Crystal & Case & Method & Remark & Shortest Zr–O bond length [angstrom] & Longest Zr–O bond [angstrom] & r(Zr_surf–N_ads) [angstrom] \\
\hline
hydroxylated ($\bar{1}$11) surface of monoclinic ZrO$_2$ with 4.5 bridging OH groups per nm² & surface Zr atom (bonded to 6 O, and to N of the adsorbate; 1.5 Å below the adsorbate-free surface's top heavy atom) beside the adsorbed product of the step O-Hf(NEtMe)3* + H2O → O-Hf(NEtMe)2(OH)* + HNEtMe (earlier: Hf(NEtMe)4 binds at O-H and loses NEtMe as HNEtMe), adsorption density 0.75 nm⁻² & r²SCAN+rVV10 & the product may have lower forms & 2.08 & 2.31 & 2.52 \\